{"compound": "rhombohedral Rb2AuCl", "space_group": "R3m", "method": "PET-OMat-S (machine-learned potential)", "bulk modulus K [GPa]": 11}